DFT results

## CoPt₃Ge₄ (space group Pm), +0.75% biaxial strain in the (001) plane
r2SCAN meta-GGA results
energy relative to the unstrained cell: 1.413 meV/atom
mean in-plane stress, positive in tension: 1.977 GPa